Calculated properties

| Formula | Space group | Case | Functional | Density of states within about 0.4 eV of the Fermi energy [states/eV per atom] |
|---|---|---|---|---|
| ThAsS | #129 | neutral C interstitial, 24-atom simulation cell | SG4 | 0.258 |
| CoPtGeSi | #26 | - | r2SCAN meta-GGA | 0.239 |